crystal  space group  theory  effective mass of electrons at an angle of 24° to [1$\bar{1}$$\bar{1}$] [m_0]  effective mass of electrons at an angle of 18° to [11$\bar{1}$] [m_0]  effective mass of electrons at an angle of 23° to [101] [m_0]
C$_{12}$H$_{13}$N$_5$O$_2$  P$\bar{1}$, no. 2  r2SCAN+rVV10  2.6  6.1  38